LDA predicts that Br10Hf3I2Ti (Cm) (remark: doubtful: it includes the strain energy of another functional's geometry) has an energy of mixing from Ti2Br5I and Hf2Br5I in the Amm2 structure of -5.545 meV/atom.